DFT results

Formula	System	Theory	Remark	Result
regular silicon-silicon bond near the interface of SiO<sub>2</sub> on Si(001)	0.2 Å into the amorphous SiO2 from interface 2, total charge 0, reaction: Si-Si + HF → Si-F + H-Si	DFT (r2SCAN)	one path at one site in one model; not checked against measurements	forward barrier 0.86 eV; reverse barrier 2.11 eV; reaction energy (final less initial state) -1.26 eV
Si dangling bond, Si_3 backbonds, near the SiO<sub>2</sub>/Si<sub>0.75</sub>Ge<sub>0.25</sub>(001) interface with Si<sub>0.75</sub>Ge<sub>0.25</sub> pseudomorphic to Si	0.8 Å into the Si0.75Ge0.25 from interface 2, total charge 0, reaction: Si-H → bare Si + H on a nearby anion	DFT (r2SCAN)	one path at one site in one model; the same calculation in HSE06 missed its lab check	forward barrier 2.78 eV
V_O near the a-SiO<sub>2</sub>/a-InGaZnO<sub>4</sub> interface, model 2	5.4 Å into the amorphous SiO2 from interface 1, total charge 0, reaction: Si-Si + HCl → Si-Cl + H-Si	HISS	one path at one site in one model; may include a change elsewhere in the stack; not checked against measurements	forward barrier 1.87 eV; reverse barrier 1.58 eV; reaction energy (final less initial state) 0.28 eV
O vacancy in the vicinity of the a-InGaZn<sub>4</sub>O<sub>7</sub>/a-HfO<sub>2</sub> interface	1.8 Å into the amorphous InGaZn4O7 from interface 1, total charge +1, reaction: H in the O vacancy → the vacancy + H on a nearby anion	hybrid DFT (HSE06)	one path at one site in one model; more than one step, with one saddle converged; not checked against measurements	forward barrier 1.27 eV
near-interface Si dangling bond with two C and one N back-bonds at nitrided SiO<sub>2</sub> on 4H-SiC(11-20)	0.6 Å into the 4H-SiC from interface 2, total charge 0, reaction: Si-H → bare Si + H on a nearby anion	hybrid DFT (HSE06)	one path at one site in one model; this method missed its lab check	forward barrier 3.26 eV; reverse barrier 1.50 eV; reaction energy (final less initial state) 1.77 eV
an N dangling bond (backed by two Al and one Ga) near the interface of Si3N4 on the polar faces of Al0.25Ga0.75N	0.8 Å into the Al0.25Ga0.75N from interface 2, the N face, (000-1), of Al0.25Ga0.75N against Si3N4, total charge 0, reaction: N• + H2 → N-H + H	hybrid DFT (HSE06)	one path at one site in one model; the released atom ends up bonded, not free; the start is hardly a minimum; not checked against measurements	forward barrier 0.01 eV
O vacancy near the interfaces of HfO<sub>2</sub> over SiO<sub>2</sub> on Si(110)	1.9 Å into the amorphous SiO2 from interface 1, the upper (110) face of Si against SiO2, total charge 0, reaction: Si-Si + H2 → Si-H + H-Si	DFT (r2SCAN)	one path at one site in one model; not checked against measurements	forward barrier 1.72 eV; reverse barrier 2.23 eV; reaction energy (final less initial state) -0.51 eV
regular Si-N bond near the interface of Si3N4 on the polar faces of GaN	1.1 Å into the amorphous Si3N4 from interface 2, the N face, (000-1), of GaN against Si3N4, total charge 0, reaction: Si-N + HF → Si-F + H-N	RPBE	one path at one site in one model; the bonds that change differ from those named; may include a change elsewhere in the stack; not checked against measurements	forward barrier 3.13 eV; reverse barrier 2.86 eV; reaction energy (final less initial state) 0.27 eV
a Si dangling bond (backed by one Ge, one O and one Si) near the interface of HfO2/SiO2 on Si0.75Ge0.25(001) strained to Si	0.6 Å into the Si0.75Ge0.25 from interface 1, the upper (001) face of Si0.75Ge0.25 against SiO2, total charge 0, reaction: Si-H + HF → Si-F + H2	hybrid DFT (HSE06)	one path at one site in one model; more than one step, with one saddle converged; not checked against measurements	forward barrier 0.78 eV; reverse barrier 2.32 eV
C dangling bond (backed by three C) near the interface of SiO2 on diamond(111)	0.7 Å into the diamond from interface 1, total charge 0, reaction: C• + H2 → C-H + H	DFT (r2SCAN)	one path at one site in one model; not checked against measurements	forward barrier 0.60 eV; reverse barrier 0.46 eV; reaction energy (final less initial state) 0.14 eV
O vacancy in the vicinity of the a-InGaZn<sub>4</sub>O<sub>7</sub>/a-Al<sub>2</sub>O<sub>3</sub> interface	0.2 Å into the amorphous Al2O3 from interface 1, total charge 0, reaction: the O vacancy + H2 → 2 H on its cations	r2SCAN+rVV10	one path at one site in one model; not checked against measurements	forward barrier 0.62 eV; reverse barrier 1.41 eV; reaction energy (final less initial state) -0.79 eV
unsaturated bond on a Si atom bonded to three other Si atoms, close to the interface of Si<sub>2</sub>N<sub>2</sub>O on Si(001)	1.0 Å into the Si from interface 2, total charge 0, reaction: Si• + HF → Si-F + H	DFT (r2SCAN)	one path at one site in one model; a route with other bond changes is lower; the released atom ends up bonded, not free; not checked against measurements	forward barrier 1.04 eV; reverse barrier 1.62 eV
non-defect O atom near the interface of a-In<sub>3</sub>GaZn<sub>2</sub>O<sub>8</sub> with an a-Al<sub>2</sub>O<sub>3</sub> overlayer	6.8 Å into the amorphous In3GaZn2O8 from interface 1, total charge +1, reaction: O-H → H on another O, sought towards the channel's middle	DFT (r2SCAN)	one path at one site in one model; the start is hardly a minimum; not checked against measurements	forward barrier 0.00 eV
non-defective In–O bond near the a-Al<sub>2</sub>O<sub>3</sub>/In<sub>2</sub>O<sub>3</sub>(001) (bixbyite) interface	0.6 Å into the bixbyite In2O3 from interface 2, total charge 0, reaction: In-O + H2O → In-OH + H-O	HISS	one path at one site in one model; the reactants have a lower arrangement; not checked against measurements	forward barrier 0.73 eV; reaction energy (final less initial state) 0.42 eV
O dangling bond (backed by one Ge) near the interface of GeO2 on Ge(001)	5.0 Å into the amorphous GeO2 from interface 2, total charge 0, reaction: O-H → bare O + H on a nearby anion	RPBE	one path at one site in one model; not checked against measurements	forward barrier 1.74 eV; reverse barrier 0.28 eV; reaction energy (final less initial state) 1.46 eV
non-defect O atom near the interface of a-InGa<sub>3</sub>Zn<sub>2</sub>O<sub>8</sub> with an a-Al<sub>2</sub>O<sub>3</sub> overlayer	2.4 Å into the amorphous InGa3Zn2O8 from interface 1, total charge +1, reaction: O-H → H on another O, sought towards the channel's middle	HISS	one path at one site in one model; not checked against measurements	forward barrier 0.11 eV; reverse barrier 0.24 eV; reaction energy (final less initial state) -0.13 eV
regular network Ga-O bond near the interface of a-InGaZnO<sub>4</sub> with an a-HfO<sub>2</sub> overlayer	1.4 Å into the amorphous InGaZnO4 from interface 1, total charge 0, reaction: among the atoms of Ga-O + H2, a step that breaks Ga-H, Ga-H and O-H and forms Ga-H, Ga-H and O-H	DFT (r2SCAN)	one path at one site in one model; a more direct path may be much lower; not checked against measurements	forward barrier 0.86 eV; reverse barrier 1.26 eV